Computed values

With r2SCAN+rVV10, we obtain for the reaction Ge-S + HBr → Ge-Br + H-S of one molecule with one Ge-S bond in GeS₂ with an amorphous structure (transition structure for scission of a representative 2.21 Å bond in a 98° Ge–S–Ge bridge, target Ge bound to 4 S, departing S to 2 Ge) (remark: a learned potential made the glass; leaves out any barrier to the bond's final parting) a net atomic charge on the attacked Ge (Bader) of 1.33 e, a Bader charge of the leaving sulfur of -0.48 e, a partial charge (Bader) on the molecule's Br of -0.54 e and a q_Bader(transferred H) of 0.22 e.